Simulation summary

1. PuTlLi2O6 (R3): r²SCAN shifted to the HSE06 gap refractive index at 589 nm (across c) 2.61, refractive index at 589 nm (along c) 2.63
2. Mg2Si2AsP3 (C2): r²SCAN mean Bader basin volume (Mg) 6.9 Å³, mean Bader basin volume (Si) 9.8 Å³, mean Bader basin volume (As) 35.4 Å³, mean Bader basin volume (P) 34.3 Å³